compound & space group & case & functional & remark & result \\
\hline
AlBaGe & P$\bar{6}$m2 & - & GGA-PBEsol & - & DOS within ~0.2 eV of E$_{F}$ 0.565 states/eV per atom; Fermi-surface average of v$_{F}$ 4.356 10⁵ m/s \\
CoGaNi$_{2}$ & P4/mmm & - & RPA@PBEsol & doubtful: it includes the strain energy of another functional's geometry & formation energy -0.21 eV per atom \\
Co$_{2}$Fe$_{3}$Mn$_{6}$Ni & Cm & +1% biaxial strain in the (001) plane & r²SCAN & - & unit cell dimension a 8.993 angstrom; lattice constant b 7.375 angstrom; lattice parameter c 8.503 angstrom; calculated density 9.084 g/cc; avg. NN distance r$_{NN}$ 2.386 angstrom; shortest Ni–neighbor distance in the first coordination shell 2.416 angstrom \\
C$_{10}$H$_{10}$Br$_{6}$IN$_{2}$P & C2/m & - & r2SCAN+D3(BJ) & - & calculated density 2.753 g/cc; avg. NN distance r$_{NN}$ 1.438 angstrom; unit cell dimension a 13.80 angstrom; lattice constant b 7.055 angstrom; lattice parameter c 9.928 angstrom; interaxial angle β in the conventional cell 96.67 ° \\